Computed values

Compound; Case; Functional; Remark; Result
OH-terminated amorphous SiO2 (4.1 OH nm⁻²); "reaction O-[C5H13O2Si]* + HfCl4 → O-HfCl3* + [C5H13O2Si]Cl at a full inhibitor layer of trimethoxy(propyl)silane (bound by Si(nPr)(OMe)3 + H* → SiC5H13O2* + CH4O; 2.8 per nm²), simulation cell cross-section 1.45 nm²"; r2SCAN+rVV10; "one patch of a glass that a learned potential made; the slab has a lower form"; "reacting Si-Cl distance at the transition state 3.20 Å; reacting Hf-O distance at the transition state 2.26 Å; reacting Si-O distance at the transition state 2.47 Å; reacting Hf-Cl distance at the transition state 2.46 Å"
OH-terminated amorphous Al2O3 (7.2 OH nm⁻²); "reaction O-[C3H9Si]* + HfCl4 → O-HfCl3* + [C3H9Si]Cl at a full inhibitor layer of (dimethylamino)trimethylsilane (bound by SiMe3(NMe2) + H* → SiC3H9* + C2H7N; 2.7 per nm²), simulation cell cross-section 1.11 nm²"; r2SCAN+rVV10; "one patch of a glass that a learned potential made; the slab has a lower form"; "reacting Si-Cl distance at the transition state 2.46 Å; reacting Hf-O distance at the transition state 2.06 Å; reacting Si-O distance at the transition state 1.96 Å; reacting Hf-Cl distance at the transition state 2.47 Å"
hydroxylated m-ZrO2(-111), bridging OH coverage 4.5 nm⁻²; "reaction O-[C3H9Si]* + MoCl5 → O-MoCl4* + [C3H9Si]Cl at a full inhibitor layer of (dimethylamino)trimethylsilane (bound by SiMe3(NMe2) + H* → SiC3H9* + C2H7N; 3.0 per nm²), simulation cell cross-section 1.33 nm²"; r2SCAN+rVV10; "a surface atom is drawn up, over an unknown barrier; an unconfirmed saddle; other bonds change too"; "reacting Si-Cl distance at the transition state 2.50 Å; reacting Mo-O distance at the transition state 1.74 Å; reacting Si-O distance at the transition state 1.90 Å; reacting Mo-Cl distance at the transition state 2.52 Å"